{"compound": "TaMn2Ge (110) surface", "space_group": "Fm-3m, no. 225", "system": "10.4 Å thick film", "method": "r2SCAN+rVV10", "work function [eV]": 4.6}
{"compound": "TiCoSi", "space_group": "Pnma, no. 62", "method": "OFR2", "density of states within about 0.4 eV of the Fermi level [states/eV per atom]": 0.743}
{"compound": "Na2LiCoH6", "space_group": "Fm-3m, no. 225", "method": "DFT (LDA)", "mean electron effective mass [electron masses]": 0.83}
{"compound": "Ti2Ag", "space_group": "I4/mmm, no. 139", "system": "point defect Y_Ag, 1 out of 9", "method": "DFT-r2SCAN", "substitution energy [eV]": 1.4}
{"compound": "RbAg3Br6", "space_group": "P1", "system": "neutral Ag vacancy (site 1 of 3), 30-atom cell, from the pure elements", "method": "SOGGA11", "remark": "doubtful: it includes the strain energy of another functional's geometry", "formation energy [eV]": 0.9}
{"compound": "HfZrPd4In2", "space_group": "P-6m2", "system": "(11-20) surface, 11.2 Å film", "method": "DFT-PBEsol", "surface energy [J/m²]": 1.6}
{"compound": "Cr4InAlC2", "space_group": "P-6m2", "system": "(11-20) surface, 5.7 Å film", "method": "DFT-r2SCAN", "density of states within about 0.2 eV of the Fermi level [states/eV per atom]": 0.597, "spin polarisation near the Fermi level [%]": 11.42, "largest spin moment on one atom [μB]": 2.907}
{"compound": "Sc5ZrIn4", "space_group": "P4/mmm, no. 123", "method": "optB88-vdW", "remark": "doubtful: it includes the strain energy of another functional's geometry", "formation energy [eV per atom]": -0.4}
{"compound": "Mg3VRh4", "space_group": "R-3m, no. 166", "method": "DFT-PBEsol", "density of states within about 0.2 eV of the Fermi level [states/eV per atom]": 0.436, "shear modulus (Hill average) [GPa]": 75.15, "Young's modulus (Hill average) [GPa]": 194.2, "elastic constant C11 [GPa]": 257.6, "elastic constant C12 [GPa]": 107.5, "elastic constant C13 [GPa]": 98.08}
{"compound": "W3GeSi5", "space_group": "I4mm, no. 107", "method": "DFT-PBEsol", "formation energy [eV per atom]": -0.4}
{"compound": "Mo2Ga2C", "space_group": "P63/mmc, no. 194", "system": "point defect Al_Mo, Al doping level: 8.33%", "method": "DFT-r2SCAN", "density of states within about 0.4 eV of the Fermi level [states/eV per atom]": 0.387}
{"compound": "TlNi3O6", "space_group": "C2/m", "system": "(010) surface, 8.4 Å film", "method": "r2SCAN+rVV10", "largest spin moment on one atom [μB]": 0.808}
{"compound": "RbSbF3Br", "space_group": "P-1, no. 2", "system": "point defect P_Sb, 1 out of 6", "method": "DFT-HSE06", "lattice constant a [Å]": 4.679, "lattice constant b [Å]": 7.952, "lattice constant c [Å]": 8.901, "mean distance from the doped site to its 3 nearest neighbours [Å]": 1.592, "change in volume per atom [%]": 0.761}
{"compound": "HfRhNiZn (100) surface", "space_group": "I-4m2, no. 119", "system": "4.0 Å thick film", "method": "DFT-HSE06", "calculated band gap [eV]": 0.0}
{"compound": "Ni2AlO4", "space_group": "I41/amd", "system": "Co substituting for Al, 1 in 4", "method": "DFT-r2SCAN", "density of states within about 0.4 eV of the Fermi level [states/eV per atom]": 0.417, "spin polarisation near the Fermi level [%]": 88.65, "net spin moment of the cell [μB]": 14, "largest spin moment on one atom [μB]": 2.243}
{"compound": "AgCu4Zn5", "space_group": "P4/mmm, no. 123", "method": "DFT (LDA)", "remark": "doubtful: it includes the strain energy of another functional's geometry", "formation energy [eV per atom]": -0.1}
{"compound": "ordered CdSn0.5Si0.5As2", "space_group": "I-4, no. 82", "system": "point defect Ga_Sn, 1 out of 4", "method": "DFT-PBEsol", "calculated gap between filled and empty levels [eV]": 0.000}
{"compound": "Cd4Hg2Se5Te", "space_group": "P3m1, no. 156", "system": "point defect Al_Hg (site 2 of 2), 1 out of 6", "method": "vdW-DF3-opt1", "substitution energy [eV]": -1.2}
{"compound": "LaZnAl2Si", "space_group": "I4mm", "system": "neutral La-on-Al antisite, 25-atom cell, from the pure elements", "method": "DFT-PBEsol", "formation energy [eV]": 1.7}
{"compound": "V3Te", "space_group": "Pm-3n, no. 223", "system": "point defect Fe_V, 1 out of 24", "method": "DFT-r2SCAN", "substitution energy [eV]": 1.3}
{"compound": "Y2ScN3", "space_group": "Cmc21, no. 36", "system": "point defect Cu_i⁰, 36-atom simulation cell, with respect to the elemental phases", "method": "r2SCAN+D3(BJ)", "formation energy [eV]": 3.0}
{"compound": "YTi2Rh2", "space_group": "I4/mmm", "method": "DFT-HSE06", "calculated band gap [eV]": 0.0}
{"compound": "BaSrFeO4", "space_group": "Cmcm", "system": "neutral Sr vacancy, 28-atom cell, from the pure elements", "method": "DFT-HSE06", "remark": "doubtful: it includes the strain energy of another functional's geometry", "formation energy [eV]": 7.7}
{"compound": "V3S4 (010) surface", "space_group": "C2/m, no. 12", "system": "6.4 Å thick film", "method": "DFT-PBEsol", "remark": "not the ground state; doubtful: this method may have relaxed the cell to another structure than the given one", "net magnetic moment [μB per atom]": 0.2}